| compound | system | method | remark | result |
|---|---|---|---|---|
| an extra Ag atom in fluorosilicate glass (SiOF) with 7% F | charge -1, Fermi level at mid-gap, mean over cells' lowest sites | r2SCAN+rVV10 on r2SCAN geometries | not checked against measurements; the glass is a bond-switching model | solution energy (against bulk Ag) 4.68 eV; solution energy (against a free Ag atom) 1.51 eV |
| glassy Al3O3N | one Ne atom, at the minimum-energy site of one simulation cell, centre 2.24 Å from the closest atom of the guest-free glass, closest contact Ne···O = 2.38 Å | PBE0-D3(BJ) on r2SCAN+rVV10 geometries | not checked against measurements; a learned potential made the glass | solution energy (from the free gas, negative if bound) 0.97 eV |